First-principles data

compound; system; method; remark; quadrupole coupling C_Q of ¹⁷O [MHz]; field-gradient asymmetry η
InGaZnO4 (amorphous); "O atom (bonded to 1 In and 2 Ga; 3.28 Å from the defect) at an O vacancy (charge +2; the missing O was bonded to 1 Ga and 3 Zn; nearest metals Zn at 2.1 Å, Zn at 2.1 Å, Ga at 2.1 Å, Zn at 2.3 Å and Ga at 3.1 Å)"; r²SCAN; "such values missed their lab check; a learned potential made the glass"; 4.02; 0.62